VRb₂Br₂I₄ in I4/mmm | r²SCAN | volume: 38.3 Å3/atom
ordered LaPd₂Ga₀.₅Al₁.₅ in P4̄m2, uniaxial [001] strain of -2.4% | MS-PBEl | volume: 19.6 Å3/atom
intermetallic AlNb₂Mo in Fm3̄m | LDA | volume: 16.1 Å3/atom
Fe2CoAl2Ga2 in Fmmm, -3% biaxial strain in the (001) plane | PET-OMAD-S (machine-learned potential) | volume: 12.2 Å3/atom